Calculated properties

compound; symmetry; system; experiment; method; remark; result
gallium indium oxide GaInO3; R-3, #148; (0001)-oriented surface, film thickness 9.4 Å; -; DFT (LDA); doubtful: it includes the strain energy of another functional's geometry; surface energy σ 1.40 J/m^2
CoNiCu2Al6; P3m1; Li substituting for Cu (next to 8 Al and 3 Co), 1 in 6; -; DFT-PBEsol; -; substitutional energy 0.66 eV
(100) α-cristobalite SiO2 surface; P41212, #92; film thickness 10.1 Å; SiO2 (amorphous): ionisation energy 9.4 eV; DFT-HSE06; -; valence band maximum below the vacuum level 8.16 eV
InSn intermetallic; C2/m, #12; (010)-oriented surface, film thickness 6.6 Å; -; optB88-vdW; doubtful: the k-mesh, or the interpolation on it, may be too coarse; near-Fermi-level density of states (DOS, window half-width ≈ 0.2 eV) 0.471 states/eV per atom